DFT results

hexagonal close-packed Rh(0001) surface by DFT-PBE => surface energy per unit area 1.98 J/m2
tetragonal RaSrSbH(001) surface (space group P4/nmm, tetragonal) by r2SCAN+rVV10 => surface energy per unit area 0.35 J/m2
Cs7Li2Si2O8 (space group P-1), (210) surface by DFT-PBE (remark: perhaps lowered by a distortion) => surface energy per unit area 0.09 J/m2
D022 HfAl3 (space group I4/mmm), (101) surface by DFT-PBE => surface energy per unit area 1.62 J/m2